| crystal | symmetry | theory | result |
|---|---|---|---|
| hexagonal Y$_{2}$AgAuSe$_{4}$ | P$\bar{6}$m2, No. 187 | r²SCAN with spin–orbit coupling | magnitude of the valence-band spin splitting 0.00 meV; conduction-band spin splitting Δ$_{c}$ 0.00 meV |
| orthorhombic CaYCuS$_{3}$ | Cmcm, No. 63 | r²SCAN with spin–orbit coupling | magnitude of the valence-band spin splitting 0.00 meV; spin-splitting parameter α of the valence band 0.00 eV Å; conduction-band spin splitting Δ$_{c}$ 0.00 meV; spin-splitting coefficient α$_{CB}$ 0.00 eV Å |
| tetragonal Hf$_{2}$ZrNi$_{4}$Sb$_{4}$ | I$\bar{4}$2m, No. 121 | r²SCAN with spin–orbit coupling | magnitude of the valence-band spin splitting 1 meV; spin-splitting parameter α of the valence band 0.09 eV Å; conduction-band spin splitting Δ$_{c}$ 7 meV |
| monoclinic C$_{3}$H$_{8}$S$_{2}$ | P2$_{1}$/c, No. 14 | r²SCAN with spin–orbit coupling | magnitude of the valence-band spin splitting 0.00 meV; spin-splitting parameter α of the valence band 0.00 eV Å; conduction-band spin splitting Δ$_{c}$ 0.00 meV; spin-splitting coefficient α$_{CB}$ 0.00 eV Å |